Calculated properties

Crystal; Case; Theory; Remark; Ga 1s binding energy shift without final-state effects, relative to the Ga average in the defect-free film [eV]; Initial-state gallium 1s core-electron binding energy minus that of the same atom without the defect [eV]
amorphous Ga-Zn oxide (Ga:Zn = 5:1); "Ga atom (neighbours O at 1.92, 1.98, 2.00, 2.01 and 2.06 Å; H at 1.64 Å; nearest metal Ga at 2.74 Å; 1.64 Å from the defect) at interstitial H (charge -1; as H on metal; nearest metals Ga at 1.6 Å, Ga at 1.7 Å, Ga at 2.8 Å, Ga at 3.0 Å and Ga at 3.1 Å)"; r²SCAN; "not checked against measurements; a learned potential made the glass; usually not the lowest form at this charge; without the cell's charged background, about 0.2 eV higher per unit of positive charge; with the core hole its sign may differ"; -0.38; -0.46
amorphous Ga-Zn-O with Ga:Zn = 1:1; "Ga atom (bonded to 4 O; 3.19 Å from the defect) at interstitial H (charge -1; as H on metal; nearest metals Ga at 1.6 Å, Zn at 1.7 Å, Zn at 2.7 Å, Ga at 2.7 Å and Ga at 3.2 Å)"; r²SCAN; "not checked against measurements; a learned potential made the glass; usually not the lowest form at this charge; includes a lasting rearrangement of the glass; without the cell's charged background, about 0.2 eV higher per unit of positive charge; with the core hole its sign may differ"; 0.25; 0.07
amorphous In-Ga-O with In:Ga = 1:5; "Ga atom (with a share of the trapped electrons; neighbours O at 1.95, 1.97 and 2.00 Å; H at 1.77 Å; nearest metal Ga at 2.52 Å; 1.34 Å from the defect) at an O vacancy holding one H (charge -1; as H on metal; the missing O was bonded to 1 In and 2 Ga; nearest metals Ga at 1.3 Å, Ga at 2.0 Å, In at 2.2 Å, Ga at 3.5 Å and Ga at 3.6 Å)"; r²SCAN; "not checked against measurements; a learned potential made the glass; metals trap two of the electrons, and in HSE06 such forms are almost never as stable as charge +1; without the cell's charged background, about 0.2 eV higher per unit of positive charge; with the core hole its sign may differ"; -0.22; -0.08
Ga2O3 in the amorphous state; "Ga atom (with a share of the trapped electrons; neighbours O at 1.91, 1.91 and 1.92 Å; nearest metal Ga at 2.53 Å; 1.49 Å from the defect) at an O vacancy with one H 3.0 Å away (charge -1; as H on metal; the missing O was bonded to 3 Ga; the metals nearest to the vacant site are Ga at 1.5 Å, Ga at 1.8 Å, Ga at 2.3 Å, Ga at 3.2 Å and Ga at 3.5 Å)"; r²SCAN; "not checked against measurements; a learned potential made the glass; metals trap two of the electrons; without the cell's charged background, about 0.2 eV higher per unit of positive charge; with the core hole its sign may differ"; 0.13; -0.13